{"compound": "gas-phase protolytic ligand exchange between Ta(CH₃)₃Cl₂ and CH₃C(O)OH forming Ta(CH₃C(O)O)(CH₃)₃Cl and HCl", "method": "ωB97X-D3(BJ)", "r_Ta–O (new bond in product 1) [Å]": 2.20, "Mayer's bond order for the new tantalum-oxygen bond in the first-listed product": 1.08, "q_Hirshfeld(Ta) in product 1 [e]": 0.70, "newly formed H–Cl bond distance in product 2 [Å]": 1.28, "MBO of the newly formed H–Cl bond in product 2": 0.99}
{"compound": "second intermediate state on the reaction path for Ta–O bond rupture by H₃PO₄ in water-solvated TaO(OH)₂-OTaO(OH)₂ (cluster model for Ta₂O₅)", "system": "2 further explicit waters, etchant at 1 mol/L, a path on which the metal first binds the new group; at this point: with the bond whole and a new group other than water on the metal", "method": "B3LYP-D4/C-PCM", "Ta–O_LG distance (LG: leaving group) [Å]": 1.981}
{"compound": "first intermediate in the aqueous cleavage of the Ta-O bond of TaO(OH)2-OTaO(OH)2 (a cluster model of Ta2O5) by oxalic acid", "system": "3 further explicit waters, etchant at 1 mol/L, a path on which the metal first binds the new group; at this point: with the bond whole and a new group other than water on the metal", "method": "B3LYP-D4/C-PCM", "Ta–O_LG distance (LG: leaving group) [Å]": 1.939}